{"compound": "Re2Se3S", "system": "2D form, on the lattice of Ta2Se3S", "method": "MS2", "magnetic moment [μ_B/atom]": 0.1}
{"compound": "YInAl2N4", "space_group": "Pmmm", "method": "PET-MAD-S 1.6 (machine-learned potential)", "cell volume per atom [Å³/atom]": 11}
{"compound": "CdMnSb2", "space_group": "P4/nmm", "method": "PET-OMat-S (machine-learned potential)", "remark": "without LO-TO splitting", "highest phonon wavenumber at q = 0 (without LO–TO splitting) [cm-1]": 179}
{"compound": "Mn5HgTe6", "space_group": "P3m1", "method": "PBE", "cell volume per atom [Å³/atom]": 33}
{"compound": "TiSn2S3Se3", "space_group": "P3m1", "method": "PBE+D3(BJ)", "remark": "doubtful: the gap is so narrow that the bands may be inverted", "average electron effective mass [mₑ]": 0.72}
{"compound": "InAl7N8", "space_group": "P3m1", "system": "+2% biaxial strain in the (10-10) plane, other dimensions held", "method": "PBEsol", "nearest-neighbor distance averaged over all atoms [Å]": 1.932, "smallest first-neighbour distance of indium [Å]": 2.076, "distance from indium to the furthest atom in its first coordination sphere [Å]": 2.232}
{"compound": "Ta2NbWCo12", "space_group": "I4/mmm", "system": "-0.8% biaxial strain in the (001) plane", "method": "PBEsol", "lattice parameter a [Å]": 7.113, "c lattice constant [Å]": 7.220, "calculated density [g/cm3]": 12.24, "nearest-neighbor distance averaged over all atoms [Å]": 2.499, "smallest first-neighbour distance of tantalum [Å]": 2.515, "distance from tantalum to the furthest atom in its first coordination sphere [Å]": 2.554}
{"compound": "LiTaO3", "space_group": "P4/mbm", "method": "PBE", "remark": "doubtful: it includes the strain energy of another functional's geometry", "relative energy vs. the R3c polymorph [meV per atom]": 90.06}
{"compound": "GaAlB2N4", "space_group": "Amm2", "method": "LDA", "average electron effective mass [mₑ]": 0.48}
{"compound": "CdAl2HfO6", "space_group": "P-3m1", "method": "PBE", "frequency of the lowest Γ-point optical mode (negative values denote imaginary frequencies) [cm-1]": 74.21, "mean electronic dielectric constant ε_∞": 4.289}
{"compound": "Pt2Si", "space_group": "I4/mmm", "method": "PBEsol", "remark": "without LO-TO splitting", "highest phonon wavenumber at q = 0 (without LO–TO splitting) [cm-1]": 344}
{"compound": "Pb2ZrTiO6", "space_group": "Fm-3m", "method": "r2SCAN", "calculated energy band gap [eV]": 2.8}
{"compound": "HfVO4", "space_group": "P-4m2", "system": "at 3 GPa", "method": "PBE", "remark": "doubtful", "nearest-neighbor distance averaged over all atoms [Å]": 1.981}
{"compound": "Fe5Co2Ni3", "space_group": "P2/m", "system": "+1% uniaxial strain along [010]", "method": "MEAM (force field)", "strain energy per atom [meV per atom]": 0.682, "stress along the uniaxial loading direction (positive for tension) [GPa]": 1.884}
{"compound": "Cd6S5Se", "space_group": "P3m1", "method": "PBEsol", "enthalpy of formation [eV atom⁻¹]": -0.6}
{"compound": "ScInGa2O6", "space_group": "P-3m1", "method": "PBE", "bulk modulus [GPa]": 173}